L10 FePt in No. 123
functional: r2SCAN
lattice parameter a: 2.729 Å
lattice parameter c: 3.734 Å
density: 14.99 g/cm3
⟨dNN⟩: 2.685 Å
smallest first-neighbour distance of iron: 2.685 Å
distance from Fe to its farthest first-shell neighbor: 2.729 Å
measured: a = 2.719, c = 3.722 Å (CuAu type (L1_0), primitive tetragonal cell, c/a = 1.369); FePt (tetraferroplatinum, tetragonal, P4/mmm): density = 15.16 g/cm³

Co2NiCu3Sn2 in No. 6, -1% uniaxial deformation along [001]
functional: PBEsol
lattice parameter a: 4.658 Å
length of lattice vector b: 4.229 Å
lattice parameter c: 5.262 Å
density: 9.684 g/cm3
⟨dNN⟩: 2.548 Å
smallest first-neighbour distance of cobalt: 2.520 Å

chalcopyrite AgGaS2 in No. 122
functional: HSE06
lattice parameter a: 5.765 Å
lattice parameter c: 10.45 Å
density: 4.622 g/cm3
⟨dNN⟩: 2.359 Å
smallest first-neighbour distance of gallium: 2.289 Å
distance from Ga to its farthest first-shell neighbor: 2.289 Å
measured: a = 5.757 Å, density = 4.72 g/cm³ (chalcopyrite, X-ray)

ordered Cs0.4Na0.2Li0.4Br in No. 12
functional: PBEsol
lattice parameter a: 15.51 Å
length of lattice vector b: 4.424 Å
lattice parameter c: 10.25 Å
density: 3.689 g/cm3
⟨dNN⟩: 2.778 Å

Ga5AlP5As in No. 156
functional: r2SCAN
lattice parameter a: 3.870 Å
lattice parameter c: 19.14 Å
density: 4.048 g/cm3
⟨dNN⟩: 2.372 Å

paratellurite (TeO2), -2% uniaxial deformation along [001]
functional: HSE06
lattice parameter a: 4.880 Å
lattice parameter c: 7.532 Å
density: 5.910 g/cm3
distance from O to its farthest first-shell neighbor: 2.117 Å
measured: unstrained TeO2 (P41212): density = 5.9 g/cm³; unstrained TeO2 (tetragonal, P41212): a = 4.8 Å

PbCd3S3Se in No. 160, external pressure of 2 GPa
functional: HSE06
lattice parameter a: 4.197 Å
lattice parameter c: 43.50 Å
density: 5.403 g/cm3
⟨dNN⟩: 2.575 Å
smallest first-neighbour distance of cadmium: 2.531 Å
distance from Cd to its farthest first-shell neighbor: 2.613 Å

HfZr3Se12 in Cm, +3% uniaxial strain along [010]
functional: HSE06+D3
lattice parameter a: 10.73 Å
length of lattice vector b: 7.700 Å
lattice parameter c: 10.36 Å
density: 5.933 g/cm3
⟨dNN⟩: 2.531 Å
smallest first-neighbour distance of selenium: 2.328 Å